FePt3Ni2 (Cmmm), neutral Ni-on-Pt antisite (next to 2 Fe, 6 Ni and 4 Pt), 36-atom cell by r²SCAN -> DOS within ~0.4 eV of E_F 0.787 states/eV per atom, spin polarisation of the electronic states near the Fermi level -59.53 %, net spin magnetization integrated over the cell 38.36 μB, maximum local spin moment 3.437 μB